Calculated properties

| formula | symmetry | theory | remark | result |
|---|---|---|---|---|
| Zn2Ge3O8 | C2/m | PBEsol | - | static permittivity 11.8 |
| HgBe3S2Se2 | Pmm2 | PBEsol | - | lowest optical phonon at the zone centre (negative if imaginary) 32.70 cm⁻¹; mean electronic relative permittivity 7.028; long-wavelength refractive index (mean over directions) 2.651 |
| TiVI6 | P-31m | HSE06+D3(BJ) | not the ground state | largest spin moment on one atom 2.506 μB |
| YScAu2Ga2 | P-3m1 | r²SCAN | - | energy of formation -0.87 eV per atom |